Simulation summary

* Ni$_{2}$Zn$_{2}$SbAs (P4mm, No. 99): PBEsol volume per atom 14.6 A^3/atom
* AgFeP (P$\bar{6}$2m, No. 189): LDA (remark: doubtful: it includes the strain energy of another functional's geometry) E$_{form}$ 0.39 eV/atom